Q: What does MACE-MPA-0+D3(BJ) (machine-learned potential) give for InSeCl in Pmmn?
A: The mean atomic volume is 25.5 Å³ per atom.

Task: estimate the GGA-PBEsol result for ScZrBi in P4/nmm.
Answer: mean atomic volume 23.6 Å³ per atom

Q: What does r²SCAN give for BaZnGe2O6 in R-3?
A: The computed minimum direct band gap is 3.554 eV.

Task: estimate the r²SCAN result for FeCo9Pt2 in P3m1.
Answer: mean density of states in a window of roughly ±0.4 eV centred on EF 0.757 states/eV per atom, spin polarization around the Fermi energy -65.91 % and max. atomic spin moment ms 3.049 μ_B